First-principles data

With PBEsol, we obtain for FeCo2PtAl8 in P4/mmm, No. 123 (P = 4 GPa) a V/N of 14.9 Å³ per atom.
Calculations on ordered K0.25Li1.75O in P-43m, No. 215 with rSCAN yield a V/N of 10.1 Å³ per atom.